Mn3O4 in Pbcm, orthorhombic / r²SCAN+U / isochoric specific heat at 298 K 0.600 J/(g K)
C7H7ClCoN2O4 in C2/c, monoclinic / r²SCAN+rVV10 / isochoric specific heat at 298 K 0.845 J/(g K)
TmSeO3F in P21/c, monoclinic / r²SCAN / isochoric specific heat at 298 K 0.372 J/(g K)
AlRhZrMg in F-43m, cubic / r²SCAN / isochoric specific heat at 298 K 0.368 J/(g K)
Mg14CoVO16 in Pmmm / r²SCAN+U / isochoric specific heat at 298 K 0.842 J/(g K)
In2CdSe4 in P-42m, tetragonal / r²SCAN+rVV10 / isochoric specific heat at 298 K 0.254 J/(g K)
CdMg2Te3 in Cc, monoclinic / r²SCAN+rVV10 / isochoric specific heat at 298 K 0.262 J/(g K)
MnK2Cl6 in Fm-3m, cubic / r²SCAN+U / isochoric specific heat at 298 K 0.611 J/(g K)
NaMgCl3 in R-3 / r²SCAN / isochoric specific heat at 298 K 0.759 J/(g K)
K2MnV2O7 in P-421m / r²SCAN+U / isochoric specific heat at 298 K 0.664 J/(g K)
AgCsBr2 in P4/nmm, tetragonal / r²SCAN+rVV10 / isochoric specific heat at 298 K 0.246 J/(g K)
Y3(SeO3)4F in P63 / r²SCAN / isochoric specific heat at 298 K 0.484 J/(g K)
CuSbF7 in Imma, orthorhombic / r²SCAN / isochoric specific heat at 298 K 0.576 J/(g K)
Al2Se2S in I41md, tetragonal / r²SCAN+rVV10 / isochoric specific heat at 298 K 0.449 J/(g K)
ZrSe2S in P21/m, monoclinic / r²SCAN+rVV10 / isochoric specific heat at 298 K 0.329 J/(g K)
LiGaBr4 in P21/c / r²SCAN+rVV10 / isochoric specific heat at 298 K 0.359 J/(g K)
Co3B2O6 in P21212, orthorhombic / r²SCAN+U / isochoric specific heat at 298 K 0.618 J/(g K)
GaInMg3O6 in R3m, rhombohedral / r²SCAN / isochoric specific heat at 298 K 0.578 J/(g K)
BaMnAs2O8 in C2/m, monoclinic / r²SCAN+U / isochoric specific heat at 298 K 0.460 J/(g K)
CoSbS in Pbca, orthorhombic / r²SCAN / isochoric specific heat at 298 K 0.314 J/(g K)
Ba(SCN)Cl·H2O in Pnma / r²SCAN+rVV10 / isochoric specific heat at 298 K 0.574 J/(g K)
ZnMgLa2S5 in Cmc21, orthorhombic / r²SCAN / isochoric specific heat at 298 K 0.392 J/(g K)
MoCrGa2O6 in C2/c, monoclinic / r²SCAN+U / isochoric specific heat at 298 K 0.474 J/(g K)
BaCaSe2O8 in R-3, rhombohedral / r²SCAN / isochoric specific heat at 298 K 0.483 J/(g K)
SnSr2O2Se2 in C2/m, monoclinic / r²SCAN / isochoric specific heat at 298 K 0.324 J/(g K)
FeGeOS in Pca21, orthorhombic / r²SCAN / isochoric specific heat at 298 K 0.498 J/(g K)
Mg4Te3Se in P-4m2, tetragonal / r²SCAN+rVV10 / isochoric specific heat at 298 K 0.333 J/(g K)
AlSr3P3 in Pnma, orthorhombic / r²SCAN+rVV10 / isochoric specific heat at 298 K 0.421 J/(g K)
FeAsO4 in P-1, triclinic / r²SCAN+U / isochoric specific heat at 298 K 0.550 J/(g K)
VCa4F10 in C2/m, monoclinic / r²SCAN+U / isochoric specific heat at 298 K 0.811 J/(g K)
Ba3Te4O11 in P-1, triclinic / r²SCAN / isochoric specific heat at 298 K 0.334 J/(g K)
Ba2SeS in Pmmn, orthorhombic / r²SCAN+rVV10 / isochoric specific heat at 298 K 0.251 J/(g K)